According to GGA-PBE, Ge incorporated on the P sublattice (next to 1 Al and 3 In) in InAlPAs (space group R3m, no. 160) (1-in-8 replacement) (remark: doubtful: the moment doesn't fit the electron count, so bands are partly filled on this k-mesh) has a total magnetization of the cell of 0.527 Bohr magnetons and a largest local magnetic moment (spin contribution) of 0.046 Bohr magnetons.
At the GGA-PBEsol level, Sn incorporated on the P sublattice in Na4HgP2 (space group R-3m, no. 166) (1-in-8 replacement) (remark: doubtful: the moment doesn't fit the electron count, so bands are partly filled on this k-mesh) shows a total magnetization of the cell of 0.778 Bohr magnetons and a largest local magnetic moment (spin contribution) of 0.179 Bohr magnetons.